Calculated properties

Compound & Space group & Case & Theory & Remark & Result \\
\hline
CrWB4 & P6/mmm, no. 191 & - & optB86b-vdW & - & electronic DOS in a window of about ±0.4 eV centered on the Fermi energy 0.565 states/eV per atom; DOS spin polarization near E_F 26.33 %; largest local spin magnetic moment μ_spin 1.315 μ_B \\
MnFePtCo & Imm2, no. 44 & uniaxially strained by -1.2% along [100] & HSE06 & doubtful: it relaxed to a cell whose proportions differ from the given one's by over 8% & electronic DOS in a window of about ±0.4 eV centered on the Fermi energy 0.351 states/eV per atom; largest local spin magnetic moment μ_spin 4.262 μ_B; σ (uniaxial, tension positive) -2.880 GPa \\
CoPd3In2 & Cm, no. 8 & - & PBEsol & - & electronic DOS in a window of about ±0.4 eV centered on the Fermi energy 0.754 states/eV per atom; DOS spin polarization near E_F -46.70 %; largest local spin magnetic moment μ_spin 1.515 μ_B \\
ZrNiGe & Pnma, no. 62 & uniaxially strained by +3% along [100] & LDA & - & electronic DOS in a window of about ±0.4 eV centered on the Fermi energy 0.478 states/eV per atom \\
La2Cu2O5 & Pbam & -0.8% biaxial strain in the (100) plane & HSE06 & - & electronic DOS in a window of about ±0.4 eV centered on the Fermi energy 0.178 states/eV per atom; energy relative to the unstrained structure 0.786 meV/atom; half-trace of the in-plane stress tensor (compression negative) -1.209 GPa \\
VSn3S4Te4 & P3m1 & - & TPSS & - & electronic DOS in a window of about ±0.4 eV centered on the Fermi energy 0.437 states/eV per atom; DOS spin polarization near E_F 31.37 %; largest local spin magnetic moment μ_spin 1.394 μ_B \\
Sr2NiTaO6 & Fm-3m, no. 225 & alternating spin-up and spin-down (111) planes & r2SCAN & - & electronic DOS in a window of about ±0.4 eV centered on the Fermi energy 0.278 states/eV per atom; largest local spin magnetic moment μ_spin 0.905 μ_B; ΔE relative to the ferromagnetic (FM) start 233.9 meV per Ni atom \\
PtNb2S6 & P-1 & C2/m order & r2SCAN+D3(BJ) & - & electronic DOS in a window of about ±0.4 eV centered on the Fermi energy 0.415 states/eV per atom \\
Ag2CuNTe4 & P-42c, no. 112 & - & HSE06 & - & electronic DOS in a window of about ±0.4 eV centered on the Fermi energy 0.251 states/eV per atom \\
Ag8In3Sn & R3m, no. 160 & in the Cu8In3Sn lattice & PBEsol & - & electronic DOS in a window of about ±0.4 eV centered on the Fermi energy 0.221 states/eV per atom \\
CoNiAg14 & Cmmm, no. 65 & - & MN15-L & - & electronic DOS in a window of about ±0.4 eV centered on the Fermi energy 0.366 states/eV per atom; DOS spin polarization near E_F 5.87 %; largest local spin magnetic moment μ_spin 2.225 μ_B \\
Rh3Ni3Ru2Al8 & P4/mmm, no. 123 & +1% equibiaxial strain in (001) & r2SCAN & - & electronic DOS in a window of about ±0.4 eV centered on the Fermi energy 0.332 states/eV per atom; energy relative to the unstrained structure 2.816 meV/atom; half-trace of the in-plane stress tensor (compression negative) 3.369 GPa \\
Ti2Al3Ir3 & R-3m & - & WC & - & electronic DOS in a window of about ±0.4 eV centered on the Fermi energy 0.467 states/eV per atom \\
MnRuZnGa & F-43m, no. 216 & moments aligned ↑↑↓↓ & optB86b-vdW & - & electronic DOS in a window of about ±0.4 eV centered on the Fermi energy 0.757 states/eV per atom; largest local spin magnetic moment μ_spin 2.785 μ_B; energy relative to the ferromagnetically initialized state 203.3 meV per Mn atom \\
PbScAuSe3 & P21/m & on the lattice of BaScAuSe3 & r2SCAN & - & electronic DOS in a window of about ±0.4 eV centered on the Fermi energy 0.160 states/eV per atom \\
MnAg5Al & P4/mmm, no. 123 & - & HSE06 & - & electronic DOS in a window of about ±0.4 eV centered on the Fermi energy 0.281 states/eV per atom; largest local spin magnetic moment μ_spin 4.725 μ_B \\
Ir7Ge3Si & P-6m2, no. 187 & - & HSE06 & - & electronic DOS in a window of about ±0.4 eV centered on the Fermi energy 0.363 states/eV per atom \\
Ni4AgSe8 & F-43m, no. 216 & - & HSE06 & - & electronic DOS in a window of about ±0.4 eV centered on the Fermi energy 0.413 states/eV per atom \\
HfTiGa4Al6 & I-42m, no. 121 & - & v2-sregTM & - & electronic DOS in a window of about ±0.4 eV centered on the Fermi energy 0.413 states/eV per atom \\
Pb3Si4C2Ge5 & R3m, no. 160 & - & LDA & - & electronic DOS in a window of about ±0.4 eV centered on the Fermi energy 0.212 states/eV per atom \\
V3MnGa2C2 & P3m1, no. 156 & - & PBEsol & - & electronic DOS in a window of about ±0.4 eV centered on the Fermi energy 0.650 states/eV per atom; DOS spin polarization near E_F 8.79 %; largest local spin magnetic moment μ_spin 1.588 μ_B \\
YLuAg4O8 & I-4, no. 82 & - & PBEsol & - & electronic DOS in a window of about ±0.4 eV centered on the Fermi energy 0.525 states/eV per atom \\
Zr3W3C5 & Cm, no. 8 & - & r2SCAN & - & electronic DOS in a window of about ±0.4 eV centered on the Fermi energy 0.360 states/eV per atom \\
TaNbWMo & F-43m, no. 216 & - & TM & - & electronic DOS in a window of about ±0.4 eV centered on the Fermi energy 0.751 states/eV per atom \\